Simulation summary

compound & symmetry & system & functional & remark & result \\
\hline
ScLaB2Se6 & R-3 & - & r²SCAN & - & hole effective mass m_h* harmonically averaged over directions 0.557 m₀ \\
Cd5PbS2Se4 & Cm & +1.5% strain along [010], no Poisson relaxation & r²SCAN & doubtful & hole effective mass m_h* harmonically averaged over directions 0.967 m₀ \\
GaInO3 & Cm & under uniaxial strain of +1% in the [010] direction & GGA-PBEsol & - & hole effective mass m_h* harmonically averaged over directions 1.911 m₀; total energy per atom referenced to zero strain 0.777 meV atom⁻¹; σ (uniaxial, tension positive) 2.090 GPa \\
AlY3O6 & Cm & +2.4% biaxial strain in (001), no Poisson relaxation & GGA-PBEsol & doubtful & hole effective mass m_h* harmonically averaged over directions 3.760 m₀ \\
cubic K2PtBr6 & Fm-3m & +2.4% shear strain between [110] and [001] & r²SCAN & - & hole effective mass m_h* harmonically averaged over directions 1.109 m₀; total energy per atom referenced to zero strain 0.550 meV atom⁻¹; shear stress τ 0.238 GPa \\
Hf2Mg3O7 & Cmc2_1 & (001)-plane biaxial strain: +1.5% & GGA-PBEsol & - & hole effective mass m_h* harmonically averaged over directions 0.942 m₀; total energy per atom referenced to zero strain 4.199 meV atom⁻¹; mean biaxial stress (tension positive) 4.163 GPa \\
HfZrTi2S8 & P2/m & - & SCAN & - & hole effective mass m_h* harmonically averaged over directions 0.656 m₀ \\
CaH2O2 & P-3m1 & - & PBEsol+D3(BJ) & - & hole effective mass m_h* harmonically averaged over directions 1.224 m₀ \\
SnGe4STe4 & R3m & +1.5% biaxial strain in the (11-20) plane, other dimensions held & rev-vdW-DF2 & doubtful & hole effective mass m_h* harmonically averaged over directions 0.237 m₀ \\
MgLa2TiO6 & P21/c & at 12 GPa & GGA-PBEsol & - & hole effective mass m_h* harmonically averaged over directions 1.102 m₀ \\
β-Si3N4 & P6_3/m & +3% shear deformation between [1-100] and [11-20] & GFN1-xTB (tight binding) & - & hole effective mass m_h* harmonically averaged over directions 1.705 m₀; total energy per atom referenced to zero strain 2.548 meV atom⁻¹; shear stress τ 2.398 GPa \\
cubic ZrO2 & Fm-3m & - & GGA-PBEsol & - & hole effective mass m_h* harmonically averaged over directions 0.698 m₀ \\